Computed values

Within r2SCAN, aluminum vanadate in I-4, No. 82 is found to have an average volume per atom of 20.4 Å^3/atom.

CoAgF5 in C2/c, No. 15 was studied in r²SCAN+U, where its density equals 4.55 g cm⁻³ and its energy above the lowest-energy combination of other phases equals 5 meV atom⁻¹.